## InNi$_2$Sb in Pmn2$_1$
DFT (PBEsol) results
remark: without LO-TO splitting
highest zone-center phonon frequency: 229 cm-1

## beta-Y$_2$Si$_2$O$_7$(110) surface, 10.8-Å-thick slab
vdW-DF-cx results
ionization energy: 6.20 eV